First-principles data

compound	space group	theory	maximum magnetic moment on an individual atom [μB]	saturation magnetization [T]	abs(P(E_F)) [%]	lowest energy among non-FM spin configurations, referenced to FM [meV per magnetic atom]	experimental value
Cr1 S2 Tl1	R-3m	r2SCAN meta-GGA	2.83	0.42	88	2	Cr1 S2 Tl1 (phase not stated): saturation moment per atom = 0.497 μB (powder, 3 K)